DFT results

Q: What does HSE06 give for near-interface oxygen vacancy in a-Y2O3/a-SiO2 (0.7 Å into the amorphous Y2O3 from interface 1, at a site bonded to 1 Si + 3 Y) (remark: one site in one model; shallow levels aren't counted; a nearby site is lower; a lower state of another sort isn't counted; a lower structure may be missing)?
A: The stable defect charge at EF − EV = 0, with EV that of a-Y2O3 is 2 e and the equilibrium defect charge in the n-type limit, EF = EC of amorphous Y2O3 is 0.00 e.